AlN (aluminum nitride), platinum atom occupying an aluminum lattice site (Pt_Al), charge -3, atom: Al with 4 N at 1.88 to 1.99 Å and 1 Pt at 2.45 Å, 2.4 Å from the defect by r2SCAN -> net Bader charge on Al in the ground state 2.40 e, shift in the QTAIM atomic charge of Al from its value in the defect-free crystal 0.00 e
Al2O3(0001) (α phase, clean surface), surface Al atom (bonded to 3 O, and to C and Al of the adsorbate; 0.4 Å above the adsorbate-free surface's top heavy atom) beside intact adsorbed AlEt3, coverage 0.73 per nm² by r2SCAN on r2SCAN+rVV10 geometries (remark: at best metastable, as a reacted form is lower) -> Al Bader charge (ground state) 2.45 e, Bader charge on core-ionised Al, counting the hole's positive charge 2.85 e